Computed values

- NiCoSe₄ (P2₁/c, no. 14): r2SCAN maximum on-site magnetic moment 1.18 Bohr magnetons, saturation magnetization 0.11 T, magnitude of the spin polarization at the Fermi level 100 %, energy of the lowest non-ferromagnetic order relative to the ferromagnetic state -46 meV per magnetic atom
- Sn₂TaO₆ (P2₁/c, no. 14): r2SCAN+rVV10 net magnetic moment μ 0.00 μB per atom
- Fe2Al2Si3 (P1): r2SCAN net magnetic moment μ 0.00 μB per atom
- BaSr₂PbO (P4/mmm, no. 123), start: HSE06: G0W0 from HSE06 with spin-orbit coupling class margin from G₀W₀ quasiparticle energies 0.01 eV